Computed values

Compound; Symmetry; System; Functional; Ionization potential [eV]
half-Heusler BiNiSc(110) slab; F-43m, no. 216; terminated by BiNiSc over BiNiSc, from the bulk band edges; HSE06; 3.77